Computed values

When Ag2ZnSiTeSe3 [Cm, #8] is calculated with DD-RSH-CAM with spin-orbit coupling, the theoretical bandgap energy is 1.41 eV.
When ZnAl2S4 [Fd-3m, #227] is calculated with rev-vdW-DF2, the formation energy is -1.12 eV/atom.